formula	space group	system	functional	volume [Å³ per atom]
Y8CN3	R-3m	-	DFT-r2SCAN	21.6
ZrTa3C4	Pm-3m	-	DFT-r2SCAN	11.5
orthorhombic La<sub>2</sub>ZrO<sub>5</sub>	Pnma	-	DFT-r2SCAN	16.5
monoclinic AsSe<sub>3</sub>	C2/c	spin polarization neglected	r²SCAN+D4	30.0
tetragonal CsIr<sub>2</sub>Sb<sub>2</sub>	I4/mmm	-	r²SCAN+rVV10	27.3
rhombohedral Mn<sub>3</sub>FeSi<sub>4</sub>	R3	-	DFT-r2SCAN	11.6
trigonal Hf<sub>2</sub>ZrC<sub>3</sub>	P-3m1	-	DFT-r2SCAN	12.7
MnCoAl	I4mm	-	DFT-r2SCAN	12.9
monoclinic Zr<sub>2</sub>TaC<sub>2</sub>	C2/c	-	DFT-r2SCAN	14.8
hexagonal LaVGe<sub>3</sub>	P6<sub>3</sub>/mmc	-	DFT-r2SCAN	19.7
WAl	Pm-3m	-	DFT-r2SCAN	15.1
tetragonal Zr<sub>6</sub>ZnTl	P4/mmm	-	DFT-r2SCAN	21.4